First-principles data

According to RPBE, LiNiOS [R3m, #160] has an electronic density of states near the Fermi level (within about 0.2 eV) of 0.692 states/eV per atom and a Fermi-surface average of v_F of 2.387 10⁵ m/s.
At the rev-vdW-DF2 level, NbSi4V2W [Pmm2, #25] shows an electronic density of states near the Fermi level (within about 0.2 eV) of 0.569 states/eV per atom.
At the DFT (LDA) level, AlInPt [F-43m, #216] (+3.6% biaxial strain in the (001) plane) shows an electronic density of states near the Fermi level (within about 0.2 eV) of 0.387 states/eV per atom, a Fermi-surface average of v_F of 10.62 10⁵ m/s, an energy relative to the unstrained structure of 22.59 meV/atom and an avg. in-plane stress (+ = tension) of 5.370 GPa.
At the DFT (LDA) level, Bi2GaTl [P4/mmm, #123] (at 6 GPa) (remark: doubtful) shows an electronic density of states near the Fermi level (within about 0.2 eV) of 0.405 states/eV per atom.
According to DFT (LDA), CaO6Ru2Sr [I-42m, #121] (at 8 GPa) has an electronic density of states near the Fermi level (within about 0.2 eV) of 0.801 states/eV per atom, an electron spin polarization in an energy window around E_F of -10.92 % and a highest spin moment of any atom of 0.574 Bohr magnetons.
According to PBE+D3(BJ), Cl2CuI2Sb [P3m1, #156] has an electronic density of states near the Fermi level (within about 0.2 eV) of 0.657 states/eV per atom.
According to PBE+D3(BJ), KPb2 [Fd-3m, #227] (remark: doubtful) has an electronic density of states near the Fermi level (within about 0.2 eV) of 0.833 states/eV per atom.
At the DFT (LDA) level, B2 GaNi shows an electronic density of states near the Fermi level (within about 0.2 eV) of 0.406 states/eV per atom and a Fermi-surface average of v_F of 7.643 10⁵ m/s.
According to DFT-PBEsol, Se5TaV [I4mm, #107] has an electronic density of states near the Fermi level (within about 0.2 eV) of 0.663 states/eV per atom, an electron spin polarization in an energy window around E_F of 3.34 % and a highest spin moment of any atom of 0.126 Bohr magnetons.
At the DFT-PBE level, SnGe [Imm2] (-1% biaxial strain in the (010) plane) (remark: doubtful) shows an electronic density of states near the Fermi level (within about 0.2 eV) of 0.122 states/eV per atom.
At the PW91 level, ordered FeS0.5Se0.5 [P4/nmm, #129] (+3% biaxial strain in the (001) plane) (remark: doubtful) shows an electronic density of states near the Fermi level (within about 0.2 eV) of 0.632 states/eV per atom.
According to rSCAN, Ni2PdIn3 [Cmmm] has an electronic density of states near the Fermi level (within about 0.2 eV) of 0.471 states/eV per atom.